First-principles data

Ga2NiPtCa [I-4m2] by DFT (PBEsol) => lowest zone-center optical phonon frequency (negative if imaginary) 101.7 cm⁻¹, phonon contribution to the basal-plane electrical resistivity at 300 K 22.39 micro-ohm cm, phonon-limited electrical resistivity ρ_c at 300 K 13.85 micro-ohm cm, λ_ep 0.314, mean free path l_e of conduction electrons at 300 K 8.012 nm